{"compound": "hexagonal boron nitride", "system": "B-on-N antisite defect (B_N)", "method": "PBE0", "transition level ε(0/1−) measured from the VBM [eV]": 3.75, "transition level ε(1−/2−) measured from the VBM [eV]": 5.03}